{"compound": "GaN (gallium nitride)", "system": "B_{Ga}–Fᵢ complex, charge state 0, C1 symmetry, close to Cs", "method": "r2SCAN", "B–F bond length at the defect [Å]": 1.382, "net spin magnetic moment [μ_B]": 1}